Simulation summary

When the recoil ejection of H from the surface of α-cristobalite SiO2(101) with 4.9 single silanols per nm² (individual trajectory of hydrogen recoiling perpendicularly outward from the very top of the slab, initial kinetic energy 7.426 eV, 1 H–O bond to the surface, 0 K, 1.63 nm² cell) is calculated with r2SCAN molecular dynamics, the normal kinetic energy of the H atom at 1.46 fs is 6.40 eV, the normal kinetic energy of the H atom at 3.12 fs is 3.78 eV, the normal kinetic energy of the H atom at 5.22 fs is 1.54 eV, the normal kinetic energy of the H atom at 9.16 fs is 0.53 eV and the normal kinetic energy of the H atom at 14.97 fs is 0.29 eV.